Simulation summary

compound & space group & system & method & result \\
\hline
O3-ScNaO$_2$ & - & ε$_{biax}$ = +1.5% in the (0001) plane & rev-vdW-DF2 & computed energy gap 4.08 eV \\
Ag5Pb2O6 & P-31m & - & vdW-DF-C09 & density of electronic states g(E) within roughly 0.4 eV on either side of the Fermi level 0.121 states/eV per atom \\